Q: What does r²SCAN give for the (205̄) face of Ag₈Al₃ (C2/m)?
A: The work function is 4.34 eV.

Task: estimate the r²SCAN result for the (001) face of Fe₅SiB₂ (I4/mcm).
Answer: work function 4.69 eV

Task: estimate the PBEsol result for the (110) surface of L12 YPd3 (Pm-3m).
Answer: work function 4.16 eV

Task: estimate the r²SCAN result for the (010) surface of ZrCuCd (Cmcm).
Answer: work function 4.13 eV

Task: estimate the r²SCAN result for the (112̄0) face of ZrTi₂ (P6/mmm).
Answer: work function 4.12 eV

Task: estimate the r²SCAN result for the (001) face of Mn₂Pd₃Sn (C2/m).
Answer: work function 3.90 eV

Q: What does r²SCAN give for the (310) surface of SrAl12 (I4/mmm)?
A: The work function is 3.98 eV.

Task: estimate the r²SCAN result for the (221) face of Y₂MgGe₂ (P4/mbm).
Answer: work function 3.60 eV

Task: estimate the r²SCAN result for the (111) surface of Fe5Sn (C2/m).
Answer: work function 4.16 eV

Task: estimate the r²SCAN result for the (211) face of beta-W.
Answer: work function 4.51 eV
Experiment gives W (Im-3m) a work function of 4.76 eV (single crystal, (211) face, effective thermionic value, thermionic emission).

Q: What does RPBE give for the (001) surface of MgRhSn4 (I4/mcm)?
A: The work function is 3.54 eV.

Task: estimate the r²SCAN+rVV10 result for the (021) face of Ni₃B (Pnma) (spin polarization neglected).
Answer: work function 5.05 eV